Q: What does PBEsol+D3(BJ) give for CdIn₂SnAs₂P₂ (Fmm2)?
A: The ΔH_mix relative to CdIn₂SnAs₄ (I4̄2m) and CdIn₂SnP₄ (I4̄2m) is 4.503 meV per atom.